crystal; symmetry; method; formation energy [eV per atom]
tetragonal Ta₂Nb; I4/mmm; HSE06; 0.00
rhombohedral BaPdAu₂; R3̄m; PBEsol; -0.49
In3PAsSb; Cm; r²SCAN+SOC; -0.30
rhombohedral TiNbMoP₃; R3; r²SCAN+SOC; -1.01